DFT results

## hydroxylated α-cristobalite SiO₂(101) (single silanols, 4.9 OH/nm²), surface O atom (bonded to H and Si, and to Hf of the adsorbate; donating an H bond to O; 0.1 Å below the adsorbate-free surface's top heavy atom) beside intact adsorbed HfBr4, adsorbed at a surface density of 0.61 × 10¹⁴ per cm²
r²SCAN+rVV10 results
O–H bond length: 0.99 Å
O–Si bond length: 1.70 Å
bond length between surface O and adsorbate Hf: 2.26 Å
H···acceptor distance of the hydrogen bond donated to O: 1.95 Å

## hydroxyl-terminated α-Al₂O₃(0001) at a bridging OH coverage of 15.3 nm⁻², surface O atom (bonded to H and 2 Al, and to Ga of the adsorbate; donating 2 H bonds to O; 0.1 Å above the adsorbate-free surface's top heavy atom) beside intact adsorbed GaMe3, adsorbed at a surface density of 0.73 × 10¹⁴ per cm²
r²SCAN+rVV10 results
O–H bond length: 0.98 Å
shortest O–Al bond length: 1.88 Å
maximum bond distance r_max(O–Al): 2.09 Å
bond length between surface O and adsorbate Ga: 2.11 Å
H···O length of the shortest donated hydrogen bond: 2.05 Å